Simulation summary

| formula | symmetry | case | functional | volume per atom [Å3/atom] |
|---|---|---|---|---|
| W₂TiTa | Pmma | 4/4 superlattice | r²SCAN | 16.4 |
| WMoZr₂Se₈ | Pm | 2/2 superlattice | rVV10 | 23.2 |